First-principles data

AgSi3 (P-6m2, hexagonal)
functional: DFT-PBE
softest optical mode frequency at q = 0 (negative if unstable): -80.37 1/cm